DFT results

Within ωB97M-V//ωB97X-D3(BJ), gaseous NiO2 (name: nickel dioxide) (remark: not checked against measurements; unsure, as CCSD(T) disagrees; a ground state's spin is unsure) is found to have an EA (vertical) of 2.98 eV and an AEA of 3.17 eV.

gaseous TaOI2 (name: diiodooxotantalum) was studied in r2SCAN-D4//ωB97X-D3(BJ) (remark: not checked against measurements; probably a little low, as the bonds to iodine come out too short), where its EA (vertical) equals 1.85 eV.

gaseous CuH(acac) (name: (acetylacetonato)hydridocopper) was studied in B2GP-PLYP-D3(BJ)//ωB97X-D3(BJ) (remark: not checked against measurements; the double hybrid and the other functionals disagree), where its EA (vertical) equals 2.16 eV, its AEA equals 2.55 eV and its negative-ion vertical detachment energy equals 3.23 eV.

Within r2SCAN-D4//ωB97X-D3(BJ), gaseous IrO (name: iridium monoxide) (remark: not checked against measurements; includes a large, rough spin-orbit shift; a ground state's spin is unsure) is found to have an EA (vertical) of 2.21 eV and an AEA of 2.22 eV.

Within ωB97M-V//ωB97X-D3(BJ), gaseous PdOBr (name: bromooxopalladium) (remark: not checked against measurements) is found to have an EA (vertical) of 3.29 eV, an AEA of 3.36 eV and a negative-ion vertical detachment energy of 3.42 eV.

gaseous NiF(dmamp) (name: (1-dimethylamino-2-methyl-2-propoxo)fluoronickel) was studied in r2SCAN-D4//ωB97X-D3(BJ) (remark: not checked against measurements; the double hybrid and the other functionals disagree), where its EA (vertical) equals 0.48 eV.

gaseous CoF(OH) (name: fluoro(hydroxo)cobalt) was studied in CCSD(T)//ωB97X-D3(BJ) (remark: not checked against measurements; spin-contaminated), where its EA (vertical) equals 1.61 eV, its AEA equals 1.67 eV and its negative-ion vertical detachment energy equals 1.81 eV.

Within ωB97M-V//ωB97X-D3(BJ), gaseous WCl2Br3 (name: tribromodichlorotungsten) (remark: not checked against measurements) is found to have an EA (vertical) of 3.38 eV.

gaseous SiOFBr (name: bromofluorooxosilicon) was studied in r2SCAN-D4//ωB97X-D3(BJ) (remark: not checked against measurements), where its EA (vertical) equals 0.58 eV, its AEA equals 1.92 eV and its negative-ion vertical detachment energy equals 3.08 eV.

Within B2GP-PLYP-D3(BJ)//ωB97X-D3(BJ), gaseous CrO2(OH)2 (name: dihydroxodioxochromium) (remark: not checked against measurements; the double hybrid and the other functionals disagree) is found to have an EA (vertical) of 0.63 eV.

gaseous InFI (name: fluoroiodoindium) was studied in CCSD(T)//ωB97X-D3(BJ) (remark: not checked against measurements; probably a little low, as the bonds to iodine come out too short), where its EA (vertical) equals 2.70 eV and its negative-ion vertical detachment energy equals 3.52 eV.

gaseous Ni(PF3) (name: (trifluorophosphine)nickel) was studied in B2GP-PLYP-D3(BJ)//ωB97X-D3(BJ) (remark: not checked against measurements), where its EA (vertical) equals 0.89 eV, its AEA equals 1.06 eV and its negative-ion vertical detachment energy equals 1.18 eV.

gaseous MoCpMe (name: (cyclopentadienyl)(methyl)molybdenum) was studied in B2GP-PLYP-D3(BJ)//ωB97X-D3(BJ) (remark: not checked against measurements; spin-contaminated; an electronic state is unsure), where its EA (vertical) equals 0.26 eV.

gaseous B(CF3) (name: (trifluoromethyl)boron) was studied in r2SCAN-D4//ωB97X-D3(BJ) (remark: not checked against measurements), where its EA (vertical) equals 1.13 eV, its AEA equals 1.40 eV and its negative-ion vertical detachment energy equals 1.55 eV.

gaseous ReS (name: rhenium monosulfide) was studied in PBE0-D3(BJ)//ωB97X-D3(BJ) (remark: not checked against measurements; includes a large, rough spin-orbit shift; a ground state's spin is unsure), where its EA (vertical) equals 1.90 eV and its AEA equals 1.90 eV.

Within r2SCAN-D4//ωB97X-D3(BJ), gaseous FeO2 (name: iron dioxide) (remark: not checked against measurements; a ground state's spin is unsure) is found to have an EA (vertical) of 2.21 eV, an AEA of 2.14 eV and a negative-ion vertical detachment energy of 2.95 eV.

Within CCSD(T)//ωB97X-D3(BJ), gaseous AsHI (name: hydridoiodoarsenic) (remark: not checked against measurements; probably a little low, as the bonds to iodine come out too short) is found to have an EA (vertical) of 1.60 eV and a negative-ion vertical detachment energy of 1.74 eV.

Within B2GP-PLYP-D3(BJ)//ωB97X-D3(BJ), gaseous Ir(hfac)(CO) (name: carbonyl(hexafluoroacetylacetonato)iridium) (remark: not checked against measurements; spin-contaminated) is found to have an EA (vertical) of 1.70 eV.

Within PBE0-D3(BJ)//ωB97X-D3(BJ), gaseous Ni(EtCp)(OH) (name: (ethylcyclopentadienyl)(hydroxo)nickel) (remark: not checked against measurements; the double hybrid and the other functionals disagree) is found to have an EA (vertical) of 0.53 eV, an AEA of 0.95 eV and a negative-ion vertical detachment energy of 1.51 eV.

Within B2GP-PLYP-D3(BJ)//ωB97X-D3(BJ), gaseous Mo(tBu)Cl5 (name: (tert-butyl)pentachloromolybdenum) (remark: not checked against measurements; spin-contaminated; the neutral has a lower form) is found to have an EA (vertical) of 3.21 eV.

gaseous MnO2 (name: manganese dioxide) was studied in B2GP-PLYP-D3(BJ)//ωB97X-D3(BJ) (remark: not checked against measurements; spin-contaminated), where its EA (vertical) equals 2.31 eV and its AEA equals 2.42 eV.

Within CCSD(T)//ωB97X-D3(BJ), gaseous RuF5 (name: ruthenium pentafluoride) (remark: not checked against measurements) is found to have an EA (vertical) of 4.10 eV.

Within r2SCAN-D4//ωB97X-D3(BJ), gaseous CoH(CO)3 (name: tricarbonylhydridocobalt) (remark: not checked against measurements) is found to have an EA (vertical) of 1.31 eV.

Within CCSD(T)//ωB97X-D3(BJ), gaseous MoCp(CO) (name: carbonyl(cyclopentadienyl)molybdenum) (remark: not checked against measurements; a ground state's spin is unsure) is found to have an EA (vertical) of 0.72 eV, an AEA of 0.80 eV and a negative-ion vertical detachment energy of 1.30 eV.

gaseous Co(CO)4 (name: tetracarbonylcobalt) was studied in r2SCAN-D4//ωB97X-D3(BJ) (remark: not checked against measurements; the double hybrid and the other functionals disagree), where its EA (vertical) equals 2.31 eV, its AEA equals 3.05 eV and its negative-ion vertical detachment energy equals 3.47 eV.

gaseous SnClI2 (name: chlorodiiodotin) was studied in B2GP-PLYP-D3(BJ)//ωB97X-D3(BJ) (remark: not checked against measurements; probably a little low, as the bonds to iodine come out too short), where its EA (vertical) equals 3.19 eV and its negative-ion vertical detachment energy equals 4.14 eV.

gaseous TiCl2(OtBu) (name: (tert-butoxo)dichlorotitanium) was studied in ωB97M-V//ωB97X-D3(BJ) (remark: not checked against measurements; spin-contaminated), where its EA (vertical) equals 0.90 eV.

Within CCSD(T)//ωB97X-D3(BJ), gaseous CFClBrI (name: bromochlorofluoroiodomethane) (remark: not checked against measurements) is found to have an EA (vertical) of 0.56 eV, an AEA of 1.60 eV and a negative-ion vertical detachment energy of 2.54 eV.

gaseous Cr(CO)2 (name: dicarbonylchromium) was studied in PBE0-D3(BJ)//ωB97X-D3(BJ) (remark: not checked against measurements; lacks the spin-orbit correction), where its EA (vertical) equals 0.75 eV.

gaseous MnI3 (name: manganese triiodide) was studied in PBE0-D3(BJ)//ωB97X-D3(BJ) (remark: not checked against measurements; probably a little low, as the bonds to iodine come out too short), where its EA (vertical) equals 3.25 eV.

Within PBE0-D3(BJ)//ωB97X-D3(BJ), gaseous LaI2 (name: lanthanum diiodide) (remark: not checked against measurements; probably a little low, as the bonds to iodine come out too short) is found to have an EA (vertical) of 1.25 eV and a negative-ion vertical detachment energy of 1.55 eV.

gaseous Fe(acac) (name: (acetylacetonato)iron) was studied in ωB97M-V//ωB97X-D3(BJ) (remark: not checked against measurements; a ground state's spin is unsure; not a one-electron transition, so may not be a spectrum's first strong band), where its EA (vertical) equals 0.49 eV.